MnCl2 (10-14) surface, reaction Mn* + 2 Cl* + 2 CNCH3(g) → Mn vacancy + MnCl2(CNCH3)2(g) at a top Mn atom (originally bonded to 5 Cl), 1.58 nm² cell
functional: r²SCAN+rVV10
remark: not checked against measurements
ΔE_rxn per atom removed (overall reaction): 0.92 eV

amorphous ZrF4, reaction Zr* + 4 F* + 3 Sn(acac)2(g) → Zr vacancy + ZrF(acac)3(g) + 3 SnF(acac)(g) at a top Zr atom (originally bonded to 6 F), 1.39 nm² cell
functional: ωB97M-V//r²SCAN+rVV10
remark: r2SCAN+rVV10 missed its lab check on which materials etch; one site of one small amorphous model
ΔE_rxn per atom removed (overall reaction): 2.12 eV